Simulation summary

r2SCAN meta-GGA predicts that tetragonal B1 Hf5 N4 [I4/m] (at a pressure of 6 GPa) has a V/N of 11.8 Å3/atom.
HSE06 hybrid DFT gives trigonal F6 Ge1 Li1 Rb1 [P312] a theoretical energy gap of 8.71 eV.